With r2SCAN+rVV10, we obtain for a surface Ir atom (bonded to 9 Ir, and to N of the adsorbate; 0.1 Å above the adsorbate-free surface's top heavy atom) beside intact adsorbed NMe3 on bare (111)-oriented iridium surface (coverage = 0.98/nm2) a minimum Ir–Ir bond length of 2.73 Å, a maximum Ir–Ir bond length of 2.77 Å and an Ir–N bond length to the adsorbate of 2.25 Å.